Task: estimate the r²SCAN result for V$_2$Ag$_3$LiK$_2$O$_8$ (space group No. 81).
Answer: hole mass (harmonic mean over directions) 1.710 m_e

Q: What does HSE06+D3(BJ) give for C$_{30}$H$_{32}$N$_2$O$_2$ (space group No. 2) (at 2 GPa) (remark: doubtful: the cell isn't fully relaxed)?
A: The lowest optical phonon at the zone centre (negative if imaginary) is 54.59 cm⁻¹.

Task: estimate the PET-MAD-S 1.6 (machine-learned potential) result for Tl2ZnF4 (space group I4/mmm).
Answer: volume 16.7 Å³ per atom

Q: What does GGA-PBEsol give for BaLaTi2O5 (space group P4/mmm)?
A: The elastic constant C33 is 213.4 GPa, the elastic constant C44 is 78.60 GPa, the Poisson's ratio (Hill average) is 0.268, the longitudinal speed of sound in a polycrystal is 6.672 km/s, the transverse speed of sound in a polycrystal is 3.756 km/s and the elastic Debye temperature is 526.7 K.

Q: What does HSE give for MgC$_2$ (space group No. 136) ((001) plane strained biaxially by -0.8%)?
A: The calculated band gap is 3.78 eV.

Task: estimate the MACE-MPA-0 (machine-learned potential) result for La$_6$C$_2$InSb (space group No. 225) (remark: without LO-TO splitting).
Answer: highest zone-center phonon frequency 290 cm⁻¹

Q: What does HSE give for MoNbTe$_4$ (space group No. 38) (+1.6% [100] uniaxial strain)?
A: The calculated band gap is 0.00 eV.

Q: What does BLYP give for IrCrCaGe$_2$ (space group No. 119) (remark: doubtful: it includes the strain energy of another functional's geometry)?
A: The formation energy is -0.40 eV per atom.

Task: estimate the r²SCAN result for YB$_6$ (space group No. 221) ((110) plane strained biaxially by -1%).
Answer: density 3.776 g/cm³, mean distance to the nearest neighbour 1.812 Å, shortest distance from B to its first shell of neighbours 1.609 Å, longest distance from B to its first shell of neighbours 1.743 Å and strain normal to the (110) plane 0.827 %
Experiment gives unstrained YB6 (cubic, Pm-3m) a density of 3.72 g/cm³ (theoretical density).

Task: estimate the r²SCAN result for SnTiZrPb$_3$O$_9$ (space group No. 8) ((010) plane strained biaxially by -1%).
Answer: hole mass (harmonic mean over directions) 0.708 m_e, energy relative to the unstrained cell 2.134 meV/atom and mean in-plane stress, positive in tension -2.322 GPa

Q: What does LDA give for SnCo$_2$Fe$_2$ (space group No. 166)?
A: The density of states within about 0.2 eV of the Fermi level is 0.928 states/eV per atom, the spin polarisation near the Fermi level is -54.83 %, the shear modulus (Hill average) is 67.49 GPa, the Young's modulus (Hill average) is 182.5 GPa, the elastic constant C11 is 343.6 GPa and the elastic constant C12 is 158.3 GPa.

Q: What does r²SCAN give for Mo6SnPb (space group Pm-3)?
A: The volume is 16.9 Å³ per atom.

Q: What does rVV10 give for ScOI (space group C2/m)?
A: The calculated band gap is 1.86 eV.

Q: What does HSE give for K$_2$GeBr$_3$Cl$_2$I (space group No. 8)?
A: The calculated band gap is 1.84 eV.

Q: What does LDA give for TlZnAgPd (space group No. 216)?
A: The density of states within about 0.2 eV of the Fermi level is 0.350 states/eV per atom and the mean Fermi velocity is 9.463 10⁵ m/s.

Q: What does HSE give for MgBePbGeAs4 (space group C2)?
A: The volume is 23.9 Å³ per atom.